First-principles data

| compound | space group | theory | result |
|---|---|---|---|
| Y2MgCo5B2 | P4/mbm | r2SCAN meta-GGA | mean Y Bader volume 13.4 Å3; mean Mg Bader volume 5.8 Å3; mean Co Bader volume 15.7 Å3; mean B Bader volume 9.0 Å3 |
| Sr4CaB3N6 | Im-3m | r2SCAN meta-GGA | electric field gradient Vzz at Sr -5.33 ×10²¹ V/m²; electric field gradient asymmetry η at the strontium nucleus 0.00; Sr quadrupolar coupling magnitude 39.3 MHz; position of the highest-frequency peak in the strontium NQR spectrum 6.55 MHz; electric field gradient Vzz at Ca 0.00 ×10²¹ V/m²; electric field gradient Vzz at B -3.49 ×10²¹ V/m² |
| SrMgGe3 | Cmcm | r2SCAN meta-GGA | cell volume per atom 23.5 Å3/atom |
| Ti3CNS | P-3m1 | r2SCAN meta-GGA | spectral width of the indefinite-permittivity range 0.00 eV; average imaginary part of the interband relative permittivity (800–2500 nm) 49 |
| TaCuAu | P-6m2 | r2SCAN meta-GGA | CIELAB lightness L* 84; CIELAB a* (+ red, − green) -1; CIE b* 3; C* (CIELAB color) 3 |
| BaGaUO5 | C2/c | r2SCAN+U | conduction-band effective mass along c 1.6 mₑ; electron m* (∥ b) 12 mₑ; electron effective mass perpendicular to the bc plane 24 mₑ |
| CsRb2CaF5 | Immm | r2SCAN meta-GGA | minimum calcium–fluorine bond distance d_min 2.20 Å; minimum rubidium–fluorine bond distance d_min 2.73 Å; minimum cesium–fluorine bond distance d_min 3.26 Å |
| La8Ga2Bi | C2/m | r2SCAN meta-GGA | minimum lanthanum–gallium bond distance d_min 3.12 Å; nearest-neighbour spacing d(La–La) 3.21 Å; minimum lanthanum–bismuth bond distance d_min 3.38 Å |